Computed values

Crystal; Symmetry; Theory; Pt-site bond length averaged over the 14 nearest neighbours [Å]
intermetallic FeCo₂Pt; C2/m; PBEsol; 2.687